r²SCAN+rVV10 predicts that SnS2 in P-3m1 (1T polytype, in shear on (0001) along [2-1-10], other stresses relaxed) (remark: the indices depend on the axes' setting, which may be turned 180° about c from the usual one) has an interatomic distance of the most elongated Sn-S neighbor pair at 0% applied shear strain of 2.572 Å, an interatomic distance of the most elongated Sn-S neighbor pair at 1.4% applied shear strain of 2.574 Å, an interatomic distance of the most elongated Sn-S neighbor pair at 3.5% applied shear strain of 2.577 Å, an interatomic distance of the most elongated Sn-S neighbor pair at 5.2% applied shear strain of 2.578 Å, an interatomic distance of the most elongated Sn-S neighbor pair at 6.1% applied shear strain of 2.579 Å and an interatomic distance of the most elongated Sn-S neighbor pair at 7% applied shear strain of 2.579 Å.